DFT results

r2SCAN+rVV10 run on monolayer MoS2, after adsorbing 1.4 H per nm², 1.40 nm² cell (remark: from a provisional projection) finished: average H–S ICOHP of added H bonded to 1 S = -5.96 eV, mean hydrogen–sulfur bond order (ICOBI) for added hydrogen bound to 1 S = 0.70